Simulation summary

Formula; Symmetry; Case; Functional; Remark; Result
low-density a-InGaZnO4 model with ρ = 5.53 g·cm⁻³; -; Ga atom (bonded to 4 O at 1.80 to 1.90 Å), defect-free quenched configuration #4; HSE06 on r²SCAN geometries; "such values missed their lab check; a learned potential made the glass"; ⁷¹Ga C_Q -16.1 MHz
a-SiO2 (4.1 OH/nm²); -; "reaction hexyne → C6H10(HO)* (in which the surface's Si-O bond parts, with what it took from the surface in brackets; hexyne = 3-hexyne), 1.45 nm² periodic slab model"; ωB97M-V//r²SCAN+rVV10; "r2SCAN+rVV10 missed its lab check on barriers; one patch of a glass that a learned potential made; the slab has a lower form"; "barrier height measured from the adsorbed state 2.18 eV; apparent activation energy relative to the separated reactants 1.32 eV"
Ru(10-15) surface with adsorbed Ru(CH3C(CH2)CHC(CH2)CH2); -; -; r²SCAN+rVV10//rev-vdW-DF2; the same calculation in rev-vdW-DF2 missed its lab check; formation energy relative to Ru(s), CH4(g) and H2(g) 4.74 eV
single Mo adatom on chlorinated monoclinic HfO2(-111), with 2.3 terminal Cl and 6.9 bridging Cl per nm²; -; allowing chemical reaction with the surface; HSE06+D3(BJ)//r²SCAN+rVV10; "the same calculation in r2SCAN+rVV10 missed its lab check; it reacts with the surface, and a lower structure may well be missing; the program warned about an electronic state"; adatom binding energy Eb, free-atom reference (positive = bound) 1.60 eV
diamond cubic Si; Fd-3m; sulfur-vacancy complex, charge -1, spin 1/2, about Cs symmetry, nucleus: Si with 4 Si at 2.36 to 2.38 Å, 6.24 Å from the atom with the most spin, mean of 2 alike; DD-PBE0 on HSE06 geometries; "sensitive to the k-mesh; rough, as it's sensitive to the k-mesh; the isotropic part lacks core polarization"; "isotropic HFCC of ²⁹Si -14.5 MHz; ²⁹Si dipolar hyperfine coupling T (A∥ = a_iso + 2T) -1.88 MHz"
rearranged F-containing amorphous Al2O3 after replacement of 3.6 O/nm² with 2 F each; -; in-plane supercell area: 1.11 nm2; HSE06//r²SCAN+rVV10; "a rebuilt layer, which a real surface needn't reach; one patch of a glass that a learned potential made"; "valence band maximum of the slab's upper half relative to vacuum -10.11 eV; lowest unoccupied state in the upper half of the slab, referenced to the vacuum level -3.42 eV"
HCOOH* → CHOH* + O* on Mo(110) already carrying 5.3 × 10¹⁴ Cl adatoms/cm²; -; periodic surface cell of 1.12 square nanometres; optB88-vdW//rev-vdW-DF2; "the same calculation in rev-vdW-DF2 missed its lab check on clean surfaces' barriers; the barrier may be too high, as the path starts above the reactants' lowest state; the layer rearranges into a higher form than its reference, and a lower one may exist; any barrier to entering the layer is left out"; apparent activation energy relative to the gas-phase reactant -0.74 eV
BaCuAs; P63/mmc; r2SCAN-relaxed structure; r²SCAN + Boltzmann transport with a constant mean free path; "this method missed its lab check; without dispersion, so weakly bound layers or chains may lie too far apart; its Fermi surface is small, so slight doping could change this greatly; it has a gap, or nearly one, in some functional, so may be no metal; the mean Hall coefficient's sign depends on the scattering that is assumed; the bands' parts of the mean Hall coefficient nearly cancel, so unequal scattering could change even its sign; so anisotropic that a polycrystal's value can lie far from the mean"; "ordinary low-field Hall coefficient RH for B ∥ a at 295 K (negative for electrons) -144 ×10⁻¹⁰ m³/C; ordinary Hall coefficient R0 in the low-field limit (T = 295 K, H ∥ c, negative for electrons) 111 ×10⁻¹⁰ m³/C; directional mean of the ordinary Hall coefficient for ωcτ ≪ 1 at 295 K (RH < 0 for electrons) -59.1 ×10⁻¹⁰ m³/C"
Ta substituting for Ti at the 180° domain wall on (100) in tetragonal PbTiO3; -; a and b constrained to SrTiO3 substrate values, total defect charge q = +1, defect at x, y, z = (0.5, 0.5, 0.5) in the non-polar parent phase cell, one per 65 Å² of wall area, no bowing or kinks during wall motion; r²SCAN on r²SCAN+rVV10 geometries; "not checked against measurements; uncorrected for its images' field, which can attract the wall"; "energy barrier for the DW to step through the point defect, easy direction of motion 0.286 eV; energy barrier for the domain wall to step through the defect in the harder direction 0.287 eV; largest overall uphill energy for the domain wall to get past the defect, easier of the two directions 0.374 eV; overall energy barrier for the domain wall to pass the defect, harder direction 0.375 eV"
wurtzite ZnO; P63mc; nitrogen substituting for oxygen complexed with a vacant zinc site, charge +1, spin 1, about C1 symmetry, nucleus: Zn with 3 O at 1.93 to 1.96 Å and 1 N at 2.19 Å, 2.19 Å from the atom with the most spin; DD-PBE0 on HSE06 geometries; -; "quadrupole coupling constant of ⁶⁷Zn 27.9 MHz; local spin population from Voronoi analysis 0.052 electrons"
surface reaction Sc(C2H5)Cl2_ads → Sc(C2H4)Cl2_ads + H_ads on Al3Sc(111), Al/Sc termination; -; -; harmonic transition-state theory on optB88-vdW//rev-vdW-DF2; "the same calculation in rev-vdW-DF2 missed its lab check on barriers; the barrier may be too low, as DFT didn't follow the whole path"; "log10(kf/s⁻¹) at 200 °C 5.8; log10(kf/s⁻¹) at 300 °C 7.1; log10(kf/s⁻¹) at 400 °C 8.1; lg(k_rev/s⁻¹) at 300 °C, site-normalised, unit coverages 8.4"